Simulation summary

Within HSE06 hybrid DFT, the C–C complex (C_O–C_O) in monoclinic HfO2 (#14) (remark: C_O–C_O(+8) may not be converged; the host may rearrange around C_O–C_O(+8); a level of C_O–C_O may be missing; shallow levels aren't counted) is found to have a maximum stable defect charge q of 8 e.